- Si, substitutional S dopant neighboring a substitutional Sn dopant, charge 0, atom: Sn with 3 Si at 2.53 Å and 1 S at 2.63 Å, part of the defect: HSE06 ΔSCF on r2SCAN geometries (remark: such values missed their lab check, which had only other elements; one k-point can split like atoms by about 0.3 eV) core-level Sn 3d binding-energy shift (relative to Sn on Si's site at charge 0) 0.42 eV
- rutile SnO₂ (P4₂/mnm), Ti substituting for Sn, charge 0, atom: Sn with 6 O at 2.05 to 2.09 Å, 3.2 Å from the defect: PBEsol ΔSCF on r2SCAN geometries (remark: such values missed their lab check, which had only other elements) core-level Sn 3d binding-energy shift (relative to the perfect crystal) 0.03 eV